First-principles data

According to DFT (PBEsol), disilver carbonate in #11 (-0.75% biaxial strain in the (010) plane) has a minimum optical phonon frequency ω_min at the Γ point (imaginary modes negative) of 18.24 1/cm. According to DFT-LDA, LiZrRhSi in #216 has a formation energy of -0.85 eV per atom.